Calculated properties

## Ti5Ag4 [P3m1]
r2SCAN results
density: 7.15 g/cm³
energy above competing phases: 85 meV/atom
cohesive energy: 3.84 eV/atom
states at Fermi level: 0.62 per eV per atom

## ZnBe3Te4 [P3m1, #156]
r²SCAN+rVV10 results
density: 5.25 g/cm³
energy above competing phases: 29 meV/atom
cohesive energy: 3.37 eV/atom

## silicon mononitride [Pnnm, #58]
r2SCAN results
density: 2.80 g/cm³
cohesive energy: 5.71 eV/atom
experiment: SiN (phase not stated): density = 3.17 g/cm³ (silicocyanogen, (Si2N2)x)

## NaSc5Ir4Au2 [P4/mmm, #123]
PBEsol results
density: 11.25 g/cm³
energy above competing phases: 32 meV/atom
states at Fermi level: 0.25 per eV per atom

## Heusler Co2FeSn
r2SCAN results
density: 9.17 g/cm³
energy above competing phases: 59 meV/atom
cohesive energy: 4.40 eV/atom
states at Fermi level: 0.14 per eV per atom

## Zr3CoSi3 [Pnma, #62]
r2SCAN results
density: 6.04 g/cm³
energy above competing phases: 59 meV/atom
cohesive energy: 5.98 eV/atom
states at Fermi level: 0.58 per eV per atom

## InAl3N4 [Pmn21]
r2SCAN results
density: 4.54 g/cm³
energy above competing phases: 23 meV/atom
cohesive energy: 5.27 eV/atom

## Ga7TcSi7O24(PO4) [P1, #1]
r2SCAN results
density: 4.25 g/cm³
energy above competing phases: 108 meV/atom
cohesive energy: 5.64 eV/atom

## CsLiPt8Cd2In13 [P4/nmm]
r²SCAN+rVV10 results
density: 10.42 g/cm³
energy above competing phases: 23 meV/atom
cohesive energy: 4.06 eV/atom
states at Fermi level: 0.32 per eV per atom

## Li2HgCl4 [Fd-3m, #227]
r²SCAN+rVV10 results
density: 3.94 g/cm³
energy above competing phases: 24 meV/atom
cohesive energy: 2.87 eV/atom

## La3GeC [Pm-3m, #221]
r²SCAN+rVV10 results
density: 6.20 g/cm³
energy above competing phases: 115 meV/atom
cohesive energy: 5.38 eV/atom
states at Fermi level: 0.47 per eV per atom

## Nb2FeAl3 [R-3m]
r2SCAN results
density: 5.90 g/cm³
energy above competing phases: -31 meV/atom
cohesive energy: 5.12 eV/atom
states at Fermi level: 0.44 per eV per atom